* the transition state in the aqueous cleavage of the Hf-N bond of Hf(OH)3-NHHf(OH)3 (a cluster model of the oxidised surface of a nitride of Hf) by water, 3 further explicit waters, in pure water, hydrolysis; at this point: Hf-N breaks: ωB97M-V/SMD//B3LYP-D4 WBI of the Hf–N bond to the leaving group 0.06, net atomic charge of the hafnium centre from intrinsic atomic orbitals 1.78 e, IAO charge on the leaving N -0.99 e
* Ag (Fm-3m), Cd on Ag's site at the intrinsic stacking fault on (111): r²SCAN (VASP) Bader charge of Cd at the site nearest the fault plane 0.3 e, minimum Cd–Ag separation for the site nearest the fault plane 2.916 Å, Cd off-site displacement (site nearest the fault plane) 0.00 Å, QTAIM charge of Cd at a site remote from the fault 0.3 e, shortest Cd–Ag bond length far from the fault 2.919 Å, off-center displacement of Cd far from the fault 0.00 Å
* the reaction SiH2Cl* → SiH2* + Cl* on Si-terminated HfSi(210) (axes b < c < a): rev-vdW-DF2 (remark: not checked against measurements) ΔrE for separately adsorbed species -0.41 eV
* underdense amorphous InGaZnO₄ of density 5.24 g/cm³, O atom (bonded to 1 In, 1 Ga and 1 Zn; 3.15 Å from the defect) at interstitial H (charge -1; as H on metal; nearest metals Ga at 1.6 Å, Zn at 1.8 Å, Ga at 3.0 Å, Zn at 3.2 Å and Ga at 3.3 Å): HSE06 on r²SCAN geometries (remark: such values missed their lab check; a learned potential made the glass; usually not the lowest form at this charge) ¹⁷O quadrupole coupling C_Q (eQV_zz/h) -4.85 MHz
* reaction Ir(hfac)* → Ir* + hfac* on Ir(111), hfac: hexafluoroacetylacetonate: harmonic transition-state theory on optB88-vdW//rev-vdW-DF2 (remark: the same calculation in rev-vdW-DF2 missed its lab check on barriers; the barrier may be too low, as DFT didn't follow the whole path; DFT didn't follow the whole path) log10 of the rate constant of the forward reaction in s⁻¹ at 200 °C -0.1, log10 of the rate constant of the forward reaction in s⁻¹ at 300 °C 2.3, log10 of the rate constant of the forward reaction in s⁻¹ at 400 °C 3.9, log10 of the reverse rate coefficient in s⁻¹ per surface site at 300 °C, for unit coverages of the reacting species 7.9
* gaseous V(O)H3⁺, doublet, rearranged, cation of: trihydridooxovanadium: ωB97X-D3(BJ) (remark: lacks the spin-orbit correction) lowest Hirshfeld spin population among the hydrogen atoms 0.00, maximum Hirshfeld net spin (α − β) at any one hydrogen centre 0.01
* SiH₂I₂ adsorbed on Si-terminated IrSi(011) (axes b < a < c): rev-vdW-DF2 (remark: some starts fell apart, so it may be short-lived) minimum adsorbate–surface I–Si distance 3.06 Å, maximum I–Si bond distance in the adsorbate 2.49 Å, maximum Si–H bond distance in the adsorbate 1.53 Å
* fcc Rh, Hᵢ defect, at the energy minimum of the migration path: RPBE (remark: the same calculation in PBEsol missed its lab check) isotropic elastic dipole (positive for lattice expansion) 3.8 eV
* reaction CHCHO* + O* → CHCO* + OH* on the Mo(111) surface: harmonic transition-state theory on RPBE//rev-vdW-DF2 log10 k_fwd (s⁻¹ per site, unit coverages) at 200 °C -2.1, log10 k_fwd (s⁻¹ per site, unit coverages) at 300 °C 0.5, log10 k_fwd (s⁻¹ per site, unit coverages) at 400 °C 2.3, log10 of the reverse rate coefficient in s⁻¹ per surface site at 300 °C, for unit coverages of the reacting species 1.8
* ion-pair process e⁻ + Pt(CO)₃ → [Pt(CO)₂]⁻ + [CO]⁺ + e⁻ (gas phase): B2GP-PLYP-D3(BJ)//ωB97X-D3(BJ) (remark: not checked against measurements) 0 K thermochemical limit for the reaction 14.13 eV
* clean Co(0001) single-crystal surface, ordered monolayer of the amine C12H27N (R-NH2 → RNH2*, R = dodecyl), molecular coverage 5.44 nm⁻², 2 per periodic cell: rev-vdW-DF2 (remark: this kind of calculation missed its lab check; such tilts were far too large) average cant angle of the tails, measured from the surface normal 22 degrees
* beta-Si₃N₄ (P6₃/m), P_N defect, N site in a shell of 3 Si, mean radius 1.74 Å, charge states +1 and 0 with net moments of 1 μB and 0 μB respectively, the +1 state being metastable: DFT-HSE06 (remark: one charge is never the lowest (negative U); from an extrapolated curve; such values missed their lab check) reorganization energy in charge state +1, from the optimized geometry of charge state 0 1.08 eV